First-principles data

Formula & Case & Functional & Remark & Result \\
\hline
film of SiO2 on (110) Si0.75Ge0.25 fully strained to Si & interstitial H (charge +1; 1.4 Å into the Si0.75Ge0.25 from the interface; nearest its centre are H at 0.0 Å, Si at 1.6 Å and Si at 1.7 Å) in a stack & PBEsol on HSE06 geometries & atoms' shifts narrowly missed their lab check; one small model of the interface & initial-state Si 2p binding-energy shift caused by the defect (one atom 1.6 Å from the defect's centre) 0.88 eV; initial-state Si 2p binding-energy shift caused by the defect (one atom 1.7 Å from the defect's centre) 1.03 eV; initial-state O 1s binding-energy shift caused by the defect (one atom 2.5 Å from the defect's centre) 0.62 eV; initial-state Si 2p binding-energy shift caused by the defect (one atom 3.0 Å from the defect's centre) 0.38 eV; initial-state Si 2p binding-energy shift caused by the defect (one atom 3.1 Å from the defect's centre) 0.38 eV; initial-state Si 2p binding-energy shift caused by the defect (mean over 2 atoms 3.2 Å from the defect's centre) 0.47 eV \\
HfSiO4 on Si(001) & Si dangling bond (backed by two Si and one O) (charge +1; 1.1 Å into the Si from the interface; nearest its centre are Si at 0.0 Å, O at 1.6 Å and Si at 2.3 Å) in a stack & PBEsol on HSE06 geometries & atoms' shifts narrowly missed their lab check; one small model of the interface & initial-state Si 2p binding-energy shift caused by the defect (one atom 4.0 Å from the defect's centre) 0.23 eV; initial-state O 1s binding-energy shift caused by the defect (one atom 4.1 Å from the defect's centre) 0.31 eV \\
amorphous ZrO2 on amorphous SiO2 & interstitial H (charge -1; 2.5 Å into the amorphous SiO2 from the interface; nearest its centre are H at 0.0 Å, Si at 1.4 Å and O at 2.3 Å) in a stack & PBEsol on HSE06 geometries & atoms' shifts narrowly missed their lab check; one small model of the interface & initial-state Si 2p binding-energy shift caused by the defect (one atom 1.4 Å from the defect's centre) -0.90 eV; initial-state O 1s binding-energy shift caused by the defect (one atom 2.3 Å from the defect's centre) -0.25 eV; initial-state O 1s binding-energy shift caused by the defect (one atom 2.4 Å from the defect's centre, the 3rd highest in value of 3 sorts there) -0.99 eV; initial-state O 1s binding-energy shift caused by the defect (one atom 2.4 Å from the defect's centre, the 2nd highest in value of 3 sorts there) -0.12 eV; initial-state O 1s binding-energy shift caused by the defect (mean over 2 atoms 2.4 Å from the defect's centre, the highest in value of 3 sorts there) -0.01 eV; initial-state Si 2p binding-energy shift caused by the defect (one atom 2.6 Å from the defect's centre) -0.11 eV \\
Si(111)–SiO2 interface model 2 & Si dangling bond (backed by three O) (charge +1; 1.0 Å into the amorphous SiO2 from the interface; nearest its centre are Si at 0.0 Å, O at 1.6 Å and O at 1.6 Å) in a stack & PBEsol on HSE06 geometries & atoms' shifts narrowly missed their lab check; one small model of the interface & initial-state Si 2p binding-energy shift caused by the defect (one atom 0.0 Å from the defect's centre) 2.13 eV; initial-state O 1s binding-energy shift caused by the defect (one atom 1.6 Å from the defect's centre, the lower in value of 2 sorts there) 0.91 eV; initial-state O 1s binding-energy shift caused by the defect (mean over 2 atoms 1.6 Å from the defect's centre, the higher in value of 2 sorts there) 1.09 eV; initial-state O 1s binding-energy shift caused by the defect (one atom 1.8 Å from the defect's centre) 2.72 eV; initial-state Si 2p binding-energy shift caused by the defect (one atom 3.0 Å from the defect's centre, the lower in value of 2 sorts there) 0.42 eV; initial-state Si 2p binding-energy shift caused by the defect (one atom 3.0 Å from the defect's centre, the higher in value of 2 sorts there) 1.26 eV \\
Si3N4 film on the Si(001) substrate & interstitial H (charge +1; 4.2 Å into the amorphous Si3N4 from the interface; nearest its centre are H at 0.0 Å, N at 1.0 Å and N at 2.1 Å) in a stack & PBEsol on HSE06 geometries & atoms' shifts narrowly missed their lab check; one small model of the interface & initial-state Si 2p binding-energy shift caused by the defect (one atom 2.8 Å from the defect's centre, the 2nd highest in value of 3 sorts there) 0.45 eV; initial-state Si 2p binding-energy shift caused by the defect (one atom 2.8 Å from the defect's centre, the highest in value of 3 sorts there) 0.61 eV; initial-state N 1s binding-energy shift caused by the defect (one atom 2.9 Å from the defect's centre) 0.29 eV; initial-state N 1s binding-energy shift caused by the defect (one atom 3.0 Å from the defect's centre) 0.13 eV; initial-state N 1s binding-energy shift caused by the defect (one atom 3.1 Å from the defect's centre) 0.69 eV; initial-state Si 2p binding-energy shift caused by the defect (one atom 3.2 Å from the defect's centre) 0.38 eV \\
SiO2 on Si3N4 & interstitial Si (charge 0; 6.6 Å into the amorphous Si3N4 from the interface; nearest its centre are Si at 0.0 Å, N at 1.8 Å and N at 1.8 Å) in a stack & PBEsol on HSE06 geometries & atoms' shifts narrowly missed their lab check; one small model of the interface; includes a wider rearrangement of the stack; a bond of the stack has broken & initial-state Si 2p binding-energy shift caused by the defect (one atom 3.1 Å from the defect's centre) -0.28 eV; initial-state N 1s binding-energy shift caused by the defect (one atom 3.2 Å from the defect's centre) -0.61 eV; initial-state N 1s binding-energy shift caused by the defect (one atom 3.3 Å from the defect's centre) -0.21 eV \\
ZrO2/SiO2 gate stack on Si(001) & Si dangling bond (backed by three Si) (charge -1; 0.2 Å into the Si from the Si/SiO2 interface at the channel's upper face; nearest its centre are Si at 0.0 Å, Si at 2.4 Å and Si at 2.4 Å) in a stack & PBEsol on HSE06 geometries & atoms' shifts narrowly missed their lab check; one small model of the interface & initial-state Si 2p binding-energy shift caused by the defect (one atom 0.0 Å from the defect's centre) -0.98 eV; initial-state Si 2p binding-energy shift caused by the defect (one atom 2.4 Å from the defect's centre, the lower in value of 2 sorts there) -0.53 eV; initial-state Si 2p binding-energy shift caused by the defect (mean over 2 atoms 2.4 Å from the defect's centre, the higher in value of 2 sorts there) -0.42 eV; initial-state O 1s binding-energy shift caused by the defect (one atom 3.4 Å from the defect's centre) -0.44 eV; initial-state Si 2p binding-energy shift caused by the defect (one atom 3.7 Å from the defect's centre) -0.36 eV; initial-state Si 2p binding-energy shift caused by the defect (one atom 3.8 Å from the defect's centre) -0.36 eV \\
Si3N4/GaN structure with polar interfaces & N vacancy (charge -1; 3.4 Å into the amorphous Si3N4 from the interface at the Ga face (0001) of GaN; nearest its centre are Si at 1.3 Å, Si at 1.7 Å and Si at 1.8 Å) in a stack & PBEsol on HSE06 geometries & atoms' shifts narrowly missed their lab check; one small model of the interface & initial-state Si 2p binding-energy shift caused by the defect (one atom 1.3 Å from the defect's centre) -0.20 eV; initial-state Si 2p binding-energy shift caused by the defect (one atom 1.7 Å from the defect's centre) -1.17 eV; initial-state Si 2p binding-energy shift caused by the defect (one atom 1.8 Å from the defect's centre) -1.03 eV; initial-state N 1s binding-energy shift caused by the defect (one atom 2.5 Å from the defect's centre) -0.11 eV; initial-state N 1s binding-energy shift caused by the defect (one atom 2.7 Å from the defect's centre) -0.61 eV; initial-state N 1s binding-energy shift caused by the defect (mean over 3 atoms 2.8 Å from the defect's centre, the lower in value of 2 sorts there) -0.41 eV \\
4H-SiC slab with SiO2-covered polar surfaces & Si dangling bond (backed by three O) with Sb in place of the Si (charge 0; 4.8 Å into the amorphous SiO2 from the interface at the Si face (0001) of 4H-SiC; nearest its centre are Sb at 0.0 Å, O at 1.9 Å and O at 1.9 Å) in a stack & PBEsol on HSE06 geometries & atoms' shifts narrowly missed their lab check; one small model of the interface & initial-state Si 2p binding-energy shift caused by the defect (one atom 3.1 Å from the defect's centre) -0.23 eV; initial-state Si 2p binding-energy shift caused by the defect (one atom 3.3 Å from the defect's centre) -0.23 eV; initial-state O 1s binding-energy shift caused by the defect (one atom 3.4 Å from the defect's centre) 0.15 eV; initial-state O 1s binding-energy shift caused by the defect (one atom 3.5 Å from the defect's centre) 0.10 eV; initial-state O 1s binding-energy shift caused by the defect (one atom 3.6 Å from the defect's centre, the lower in value of 2 sorts there) -0.17 eV; initial-state O 1s binding-energy shift caused by the defect (one atom 3.6 Å from the defect's centre, the higher in value of 2 sorts there) -0.10 eV \\